Simulation summary

ordered Zr$_{0.5}$Ti$_{0.5}$Si (Pmn2$_{1}$), (100)-oriented surface, 7.5 Å film by DFT (PBE) -> mean distance to the nearest neighbour 2.506 Å, distance between the film's outermost nuclei 5.752 Å, shortest distance between two atoms 2.386 Å
ordered Sn$_{0.125}$Si$_{0.875}$ (P-43m), substitutional P on the Si site (P$_{\mathrm{Si}}$) (next to 4 Si), 1 in 28 by r²SCAN+rVV10+SOC (remark: doubtful: it includes the strain energy of another functional's geometry) -> substitution energy 0.42 eV
NbSi$_{2}$ (P3$_{2}$12), neutral Nb antisite on the Si site (Nb$_{\mathrm{Si}}$), 27-atom cell, Nb-rich by r2SCAN meta-GGA -> defect formation energy 1.23 eV
B2 SiCo, substitutional Pt on the Co site (Pt$_{\mathrm{Co}}$), 1 in 16 by DFT (PBE) -> lattice constant a 2.809 Å, mean distance from the doped site to its 8 nearest neighbours 2.532 Å, change in volume per atom 2.616 %
A-type Lu$_{2}$O$_{3}$ (P-3m1) by rSCAN (remark: doubtful: it includes the strain energy of another functional's geometry) -> energy of formation -3.79 eV/atom; vs expt.: Lu2O3 (cubic, Ia-3): formation enthalpy -1878.2 kJ/mol (298 K)
Ba$_{2}$SrTi$_{3}$O$_{9}$ (Amm2) by DFT (PBE) (remark: doubtful: it includes the strain energy of another functional's geometry) -> energy of formation -3.09 eV/atom
CoNiGeSi (Pmc2$_{1}$), (010)-oriented surface, 11.6 Å film by r2SCAN meta-GGA (remark: doubtful: it includes the strain energy of another functional's geometry) -> surface energy 2.31 J/m2
MgCd5Se6 (P3m1), neutral Cd vacancy (site 1 of 5), 48-atom cell by DFT (PBE) (remark: doubtful: the moment doesn't fit the electron count, so bands are partly filled on this k-mesh) -> net spin moment of the cell 1.555 μB, largest spin moment on one atom 0.240 μB
Ge$_{5}$Si (P3m1), substitutional B on the Si site (B$_{\mathrm{Si}}$), 1 in 4 by DFT (PBE) -> lattice constant a 3.983 Å, lattice constant c 9.799 Å, mean distance from the doped site to its 4 nearest neighbours 2.179 Å, change in volume per atom -3.584 %
Zn2ScInAl2O8 (C2/m) by DFT-LDA (remark: doubtful: it includes the strain energy of another functional's geometry) -> energy of mixing from ZnScAlO4 and ZnInAlO4 in the Imma structure 6.893 meV/atom
tetragonal perovskite PbTiO$_{3}$, substitutional H on the O site (H$_{\mathrm{O}}$) (next to 1 Ti), 5.56% H by DFT (PBEsol) -> lattice constant a 3.917 Å, lattice constant c 3.984 Å, mean distance from the doped site to its nearest neighbour 2.042 Å, change in volume per atom -2.886 %
TiIrSi2 (P21/m) by PET-OMAD-S (machine-learned potential) -> volume 13.9 Å³/atom
ordered W$_{0.75}$Mo$_{0.25}$Te$_{2}$ (Pm), neutral Te vacancy (V$_{\mathrm{Te}}$) (site 1 of 8), 24-atom cell, from the pure elements by PBE+D3(BJ) -> defect formation energy 2.53 eV
LaNi$_{2}$Ge$_{2}$ (I4/mmm) by MACE-MPA-0 (machine-learned potential) -> volume 17.5 Å³/atom
Ni$_{3}$Al$_{4}$ (C2/m), (001)-oriented surface, 13.6 Å film by AM05 -> density of states within about 0.2 eV of the Fermi level 0.501 states/eV per atom
Mg4AlInB12 (Immm) by DFT (PBEsol) -> density 3.563 g/cm³, mean distance to the nearest neighbour 2.000 Å, lattice constant a 3.085 Å, lattice constant b 5.340 Å, lattice constant c 20.86 Å, mean distance from Al to its 12 nearest neighbours 2.471 Å
bcc Fe (Im-3m), (110) surface, 4.0 Å film by DFT (PBE) -> work function 4.83 eV; vs expt.: work function 5.05 eV (bcc, single crystal, (110) face)
Zr3GeO8 (I-42m), neutral O vacancy (4-fold site), 24-atom cell by HSE06@PBE -> theoretical widest gap near the Fermi level 4.224 eV, theoretical gap between filled and empty levels 4.224 eV
Pd$_{2}$InSb, film with its surfaces parallel to the (100) planes, about 8 Å thick (on the ordered crystal's own axes), with Au for the outermost In by r2SCAN meta-GGA -> density of states within about 0.2 eV of the Fermi level 0.457 states/eV per atom
corundum-type Ti$_{2}$O$_{3}$ by DFT (PBEsol) -> density 4.679 g/cm³, mean distance to the nearest neighbour 2.000 Å, lattice constant a 5.044 Å, lattice constant c 13.89 Å, mean distance from Ti to its 6 nearest neighbours 2.029 Å; vs expt.: density 4.53 g/cm³ (298 K), a = 5.16, c = 13.57 Å
γ-HMnO2 (P21/c), N substituting for O (3-fold site), 1 in 16 by r2SCAN meta-GGA -> lattice constant a 5.279 Å, lattice constant b 5.180 Å, lattice constant c 5.318 Å, mean distance from the doped site to its nearest neighbour 1.034 Å, change in volume per atom -1.949 %
antiperovskite Ca3PbO (Pm-3m), Mn substituting for Pb, 1 in 8 by DFT (PBEsol) (remark: doubtful: the moment doesn't fit the electron count, so bands are partly filled on this k-mesh) -> net spin moment of the cell 4.316 μB, largest spin moment on one atom 4.388 μB
HfZrO4 (I41/a), (110) surface, 3.6 Å film by MACE-MPA-0 (machine-learned potential) -> surface energy 0.83 J/m2
fcc Ti, (001)-oriented surface, 6.2 Å film by DFT (PBE) -> density of states within about 0.2 eV of the Fermi level 2.348 states/eV per atom